Computed values

At the PBE level, NiAs-type RhBi(10-10) (10.9 Å film) shows a surface energy σ of 0.71 J/m2.
According to PBE+D3(BJ), the point defect C<sub>As</sub> in Li<sub>4</sub>Zn<sub>4</sub>AsP<sub>3</sub> (P-43m, No. 215) (1 in 4) (remark: doubtful: it includes the strain energy of another functional's geometry) has a substitutional energy of 2.96 eV.
According to PBE, a (010) slab of tantalum niobium tungsten silicide (TaNbW<sub>2</sub>Si<sub>8</sub>) (Cmm2, No. 35) (4.0 Å film) (remark: doubtful: it includes the strain energy of another functional's geometry) has a surface energy σ of 2.21 J/m2.
At the r2SCAN level, In<sub>3</sub>Al<sub>2</sub>P<sub>2</sub>As<sub>3</sub> (R3m, No. 160) shows a ΔE<sub>f</sub> of -0.48 eV atom⁻¹.